Computed values

HSE06 ΔSCF on r²SCAN geometries predicts that an O atom (neighbours Zn at 2.02 Å (which has 4 O), In at 2.11 Å (5 O), In at 2.12 Å (5 O), In at 2.27 Å (5 O); 2.54 Å from the defect) at an O vacancy (charge +2; the missing O was bonded to 3 In; nearest metals In at 2.1 Å, In at 2.2 Å, In at 2.2 Å, Zn at 3.0 Å and In at 3.2 Å) in amorphous InGaZnO₄ (remark: not checked against measurements; a learned potential made the glass; without the cell's charged background, about 0.2 eV higher per unit of positive charge) has a core-electron binding energy shift ΔCEBE of O 1s from the O mean in the defect-free film of 0.37 eV. PBEsol ΔSCF on r²SCAN geometries gives an O atom (bonded to 3 Hf at 2.08 to 2.27 Å; 2.3 Å from the defect's centre; 4.7 Å into the monoclinic HfO2(010) from the electrode's outer plane) at an O vacancy (4.3 Å into the monoclinic HfO2(010) from the electrode's outer plane) in a stack of monoclinic HfO₂(010) slab contacted on both sides by TiN(001), with a surplus of 3.7 O atoms nm⁻² (remark: atoms' shifts narrowly missed their lab check; one small model of the interface; includes a wider rearrangement of the stack) a defect-induced shift in the O 1s binding energy of the same atom of -0.04 eV, an O 1s binding-energy shift excluding final-state screening, vs. the same atom with no defect of 0.12 eV and a final-state contribution to the O 1s core-level shift relative to the same atom without the defect of -0.16 eV. r²SCAN ΔSCF on HSE06 geometries gives an O atom (bonded to 1 Si at 1.60 Å and 1 Hf at 1.96 Å with an angle of 131°; 5.5 Å from the defect's centre; 0.6 Å into the amorphous SiO2 from the interface) at interstitial H (charge -1; 0.8 Å into the amorphous SiO2 from the interface) in a stack of monoclinic HfO₂(001) slab supported on non-crystalline SiO₂ (remark: atoms' shifts narrowly missed their lab check; one small model of the interface; includes this model's interface dipole) an O 1s core-electron binding energy (CEBE) minus its mean inside the monoclinic HfO₂ without the defect of -0.29 eV. HSE06 ΔSCF on r²SCAN+rVV10 geometries gives an O atom (in a molecule with no bond to the surface; bonded to C; one of 2 alike) of intact adsorbed RuCpEt(CO)2 on amorphous SiO₂ with 4.1 OH groups/nm² (surface coverage 0.69 nm⁻²) (remark: not checked against measurements; one small patch, and a learned potential made the glass; the surface is metastable, as it has a lower form) a core-level O 1s binding-energy shift (relative to O bonded to C in gaseous RuCpEt(CO)2) of -0.58 eV.